Simulation summary

When TaNbP₂ [Imm2, no. 44] (+1.2% (010) biaxial strain) is calculated with GGA-PBE, the calculated energy band gap is 0.00 eV.
We ran GGA-PBE on zinc-blende ZnSe [F4̄3m, no. 216] (-1% (001) biaxial strain) (remark: doubtful) and found that its average in-plane stress (tensile positive) is -0.740 GPa.
When Al₂PAs [P4̄m2, no. 115] (applied [100]–[001] shear of +1.8%) is calculated with GGA-PBE, the strain energy E_s is 1.246 meV/atom and the shear stress is 1.002 GPa.
When Cu₁₂Sn₃Sb [Pmm2, no. 25] (+0.75% (001) biaxial strain) is calculated with PET-OMat-S (machine-learned potential), the atomic volume is 14.7 A^3/atom.
We ran SCAN on Mn₃InN [Pm3̄m, no. 221] and found that its density of states within about 0.2 eV of the Fermi energy is 0.613 states/eV per atom, its spin polarization P close to the Fermi level is -53.56 % and its largest single-site spin moment (m_max) is 3.294 μ_B.
We ran LAK on Zn₂SSe [P4̄m2, no. 115] (under biaxial strain of +3% in the (001) plane, other dimensions fixed) and found that its strain energy E_s is 14.81 meV/atom and its average in-plane stress (tensile positive) is 3.559 GPa.
When KLaHf₂O₆ [P4/mmm, no. 123] (pressure: 3 GPa) is calculated with PW91, the atomic volume is 13.9 A^3/atom.
We ran PET-OMAD-S (machine-learned potential) on WHfS₄ [Cmmm, no. 65] (remark: without LO-TO splitting) and found that its highest phonon wavenumber at q = 0 (without LO–TO splitting) is 449 cm⁻¹.
When Au₃Sn [Pm3̄m, no. 221] is calculated with GGA-PBEsol, the crystal density is 15.91 g/cm3, the mean nearest-neighbor separation is 2.970 Å, the unit-cell edge length a is 4.200 Å and the average nearest-neighbor distance at the 12-coordinate Sn site is 2.970 Å.
When VCoAs [Pnma, no. 62] is calculated with GGA-PBE, the atomic volume is 12.9 A^3/atom.
When Tl₃BiSe₃ [R3m, no. 160] is calculated with SevenNet-l3i5 (machine-learned potential), the atomic volume is 32.9 A^3/atom.
We ran r²SCAN+D3(BJ)-ATM on Sn7Si [P3m1] (-0.75% biaxial strain in the (10-10) plane) and found that its strain energy E_s is 1.178 meV/atom and its average in-plane stress (tensile positive) is -0.776 GPa.